Computed values

The (101) facet of InGaTe$_2$ (indium gallium telluride) (space group No. 140) (film 5.2 angstroms in thickness) was studied in HISS, where its valence band maximum below the vacuum level equals 5.0 eV.

Within vdW-DF2, the (001) surface of MgMnF4 (space group C2/c) (3.6 Å film) is found to have a valence band maximum below the vacuum level of 6.3 eV.

Within DFT-r2SCAN, the ZnCd$_4$S$_4$Se(010) surface (space group No. 44) (film 4.1 angstroms in thickness) is found to have a valence band maximum below the vacuum level of 6.0 eV.

Within MS1, a sheet of N2SI2 (space group P21/c) (2 layers) is found to have a valence band maximum below the vacuum level of 5.7 eV.

A free-standing 2D crystal of Sn$_2$O$_3$ (tin oxide) was studied in DFT-HSE06, where its valence band maximum below the vacuum level equals 5.9 eV.

Within DFT-PBEsol, the (11-20) facet of CdO (cadmium oxide) (space group No. 194) (film 9.6 angstroms in thickness) is found to have a valence band maximum below the vacuum level of 5.4 eV.

The (11-20) facet of CsFeGaF$_6$ (cesium iron gallium fluoride) (space group No. 149) (film 10.8 angstroms in thickness) was studied in DFT-r2SCAN, where its valence band maximum below the vacuum level equals 4.3 eV.

The (100) surface of NaAg2Cl3 (space group I4/mmm) (5.8 Å film) was studied in DFT-HSE06, where its valence band maximum below the vacuum level equals 6.3 eV.

Within HISS, the (100) facet of LaS$_2$ (lanthanum sulfide) (space group No. 62) (film 12.1 angstroms in thickness) is found to have a valence band maximum below the vacuum level of 4.9 eV.

Within DFT-PBEsol, the Al$_3$Ga$_2$As$_3$Sb$_2$(100) surface (space group No. 44) (film 4.1 angstroms in thickness) is found to have a valence band maximum below the vacuum level of 4.9 eV.

Within DFT-r2SCAN, the Ag$_2$K$_2$GeS$_4$(001) surface (space group No. 70) (film 20.7 angstroms in thickness) is found to have a valence band maximum below the vacuum level of 5.0 eV.

Within PBEsol+SOC, the (110) facet of K$_2$Pd$_3$Te$_4$ (potassium palladium telluride) (space group No. 69) (film 11.4 angstroms in thickness) is found to have a valence band maximum below the vacuum level of 4.2 eV.